At the optB88-vdW//rev-vdW-DF2 level, HCO adsorbed on Mo(321) already carrying 10.8 F adatoms per square nanometre (in-plane cell area 1.11 nm²) (remark: the same calculation in rev-vdW-DF2 missed its lab check on clean surfaces; the layer rearranges into a higher form than its reference, and a lower one may exist) shows a formation energy taking CH4(g), H2O(g) and H2(g) as reference states of 1.35 eV and an adsorption energy difference from the bare surface (positive if weaker) of 1.19 eV. According to rev-vdW-DF2, the band of the Mo-O stretch of O bonded to two Co and Mo (one mode per cell) at the reacting site after the step MoO2Cl2 → MoOCl2* + O* on bare (0001)-oriented Co (in-plane cell area of 0.8 nm²) (remark: not checked against measurements; the product may have lower forms) has an IR intensity per cell with the field normal to the surface of 0.0 km/mol. According to HSE06, the C(N)–P(Si) center in sinoite (disilicon dinitride oxide) (charge +1, spin 1/2, about C1 symmetry, nucleus: Si with 1 O at 1.62 Å, 2 N at 1.71 to 1.72 Å and 1 C at 1.83 Å, 1.83 Å from the atom with the most spin, mean of 2 alike) has an integrated spin magnetization in the atom's Voronoi volume of 0.008 electrons, a s-projected spin magnetization within the atom's PAW sphere of -0.004 electrons, an atomic p spin population ρ_p (PAW sphere) of -0.007 electrons and a d-orbital spin population in the atom's PAW sphere of 0.006 electrons. At the LAK on r²SCAN geometries level, a Ga atom (bonded to 5 O; 3.66 Å from the defect) at interstitial H (charge -1; as H on metal; nearest metals In at 1.8 Å, In at 2.2 Å, Ga at 2.7 Å, Zn at 2.8 Å and Ga at 2.9 Å) in amorphous In-Ga-Zn-O (In:Ga:Zn = 2:1:2) (remark: such values missed their lab check; a learned potential made the glass; usually not the lowest form at this charge) shows a ⁷¹Ga QCC (C_Q) of 10.1 MHz. At the r2SCAN level, an added argon atom in amorphous WN (in one cell, at the highest saddle of the easiest endless path, with nearby atoms W 2.22, N 2.35, N 2.41, W 2.47, N 2.54 Å away) (remark: a learned potential made the glass; no mode is imaginary here, as the unstable one also moves the host) shows a lowest of the three normal-mode frequencies of argon in a rigid host of 187 cm^-1, a frozen-host Ar vibrational frequency ν_2 (second of three in ascending order) of 281 cm^-1 and a highest of the three local vibrational mode (LVM) frequencies of Ar in the frozen host of 477 cm^-1. At the HSE06//r²SCAN+rVV10 level, the TiO2-terminated (001) surface of tetragonal SrTiO3, bare before adsorbing 9.9 HCl per nm² (surface area of 1.21 nm² per cell) (remark: a rebuilt layer, which a real surface needn't reach) shows a valence band maximum of the slab's upper half relative to vacuum of -8.59 eV and an E_LUMO − E_vac for the upper half of the slab of -5.26 eV. According to HSE06, the B(C)–V(C) center in 4H-silicon carbide (P6_3mc, hexagonal) (C(k) and C(k) sites, total magnetization 1 μ_B (q = 0) and 0 μ_B (q = -1)) (remark: such barriers missed their lab check, and real ones can be far lower) has a ΔE_b for electron capture, q = 0 (classical, from potential energy curves along the configuration coordinate) of 0.10 eV, a Marcus activation energy for electron capture by the defect in charge state 0 of 0.08 eV and a Marcus barrier height for hole trapping at the defect with charge -1 of 0.61 eV. At the r²SCAN+rVV10 level, a short-circuited SrNbO3/KNbO3/SrNbO3 (001) capacitor with a tetragonal P4mm film and SrO-terminated electrodes (17 cation planes thick, ending in NbO2, cubic perovskite SrNbO3 strained to fit the film, started as one domain, polarity named as it started, planes counted from the interface that the polarization points away from) (remark: not checked against measurements; the film split into two opposed domains, so its polarization and field are only means) shows a layer-resolved out-of-plane cation–anion polar shift (cation layer 13) of -0.10 Å, a layer-resolved out-of-plane cation–anion polar shift (cation layer 14) of -0.09 Å, a layer-resolved out-of-plane cation–anion polar shift (cation layer 15) of -0.17 Å, a layer-resolved out-of-plane cation–anion polar shift (cation layer 16) of -0.20 Å and a layer-resolved out-of-plane cation–anion polar shift (cation layer 17) of -0.25 Å. According to r2SCAN, O-deficient, N-doped tetragonal Hf0.5Zr0.5O2 (P42/nmc) with 3.12% N on anion sites and 1.56% compensating vacancies on O sites (in-plane cell vectors of the polar phase's (111) plane scaled by 0% biaxial strain, own orientation of lowest energy, one special quasi-random Hf16Zr16O61N2 cell) (remark: the same calculation in r2SCAN+rVV10 missed its lab check; the tetragonal cell has distorted in this method) has an energy difference from the polar Pca2_1 film, E − E_film(Pca2_1) of 31.7 meV per formula unit. According to HSE06, Rh(Sn) in cassiterite (tin dioxide) (charge 0, spin 1/2, about D2h symmetry, nucleus: Sn with 6 O at 2.06 to 2.07 Å, 4.76 Å from the atom with the most spin, mean of 4 alike) (remark: the isotropic part lacks core polarization) has a principal ¹¹⁹Sn hyperfine coupling constant of smallest magnitude of 0.82 MHz, an intermediate-magnitude principal component of the tin-119 hyperfine interaction of 1.61 MHz and an A(¹¹⁹Sn) principal value (largest in magnitude) of 1.66 MHz. At the HSE06 level, Si on Y's site in cubic Y2O3 (Ia-3) (charge 0, spin 1/2, on the Y site with 6 O at a mean 2.28 Å, about C1 symmetry, nucleus: Si with 4 O at 1.66 to 1.69 Å, part of the defect, 3.77 Å from the atom with the most spin) (remark: this charge is never the stable one) shows an integrated spin magnetization in the atom's Voronoi volume of 0.005 electrons, a s-projected spin magnetization within the atom's PAW sphere of 0.002 electrons and an atomic p spin population ρ_p (PAW sphere) of 0.002 electrons. At the harmonic transition-state theory on r²SCAN+rVV10//rev-vdW-DF2 level, the reaction Cu(P(CH3)3)(acac)* → Cu(P(CH3)3)* + acac* on Al-terminated θ-CuAl2(001) precovered with 8.2 O per nm² (1.83 nm² cell, acac: acetylacetonate) (remark: the same calculation in rev-vdW-DF2 missed its lab check on clean surfaces' barriers; the layer has a lower arrangement that the search missed; the saddle has no imaginary mode on a rigid slab; the surface itself rearranges; counts from the reactant's rearranged layer; the search may have missed a lower arrangement of the layer; any barrier to entering the layer is left out; the saddle is mainly another motion than the bond's breaking) shows a log10 of the reactive uptake coefficient at 300 °C, excluding site blocking by the layer of 0.0. According to r²SCAN ΔSCF on r²SCAN+rVV10 geometries, a C atom (in CO2; bonded to 2 O, and to N of the surface) of reacted CO2 (turned into CHNO2 (with NH from the slab, on Ti)) on NH-terminated TiN(111) (1 ML of NH on the sites of the next N layer) (adsorption density 1.08 nm⁻²) (remark: not checked against measurements; an idealized termination; other products may be lower) has a C 1s BE shift from C with 2 bonded O neighbors in CO2 vapor (WF of the adsorbate-free surface added) of -7.17 eV, an initial-state C 1s binding energy shift (vs. C bound to 2 O in gaseous CO2, work function of the adsorbate-free surface added) of -3.24 eV and a final-state (FS) term of the C 1s CLS (ref. C bound to 2 O in CO2 gas, adsorbate-free surface WF added) of -3.93 eV. According to RPBE//rev-vdW-DF2, the dissociation of adsorbed Si2Cl6 into adsorbed SiCl2SiCl3 and Cl on Ni/Si-terminated NiSi(010) (b < a < c setting) (remark: DFT didn't follow the whole path) has a transition-state energy referenced to the vapour-phase reactant of 1.36 eV. At the r²SCAN+rVV10 level, the reaction O-SbBr2* + H2O → O-SbBr(OH)* + HBr (co-reactant's ligand exchange; following O-H* + SbBr3 → O-SbBr2* + HBr; the grafted Sb is bonded to one O of the surface) on α-cristobalite SiO2(101) terminated by 4.9 non-geminal single silanol groups per nm² (A = 1.63 nm² per surface cell) shows a lower bound on the imaginary frequency of the transition state of 25 cm^-1. According to LC-ωPBE-D3(BJ)/SMD//B3LYP-D4, the aqueous cleavage of the Si-C bond of Si(OH)2-CH2 in the ring Si(OH)2CH2(SiH2CH2) (a cluster model of SiC or SiCO) by water (3 further explicit waters, in pure water, direct path with no adduct) (remark: this method missed its lab check) has an activation free energy at 25 °C (largest rise from the reactants or any earlier minimum) of 132.4 kJ/mol and a log10 of the reaction rate per bond in 1/s from the Eyring equation for pure water at 25 °C of -10.4.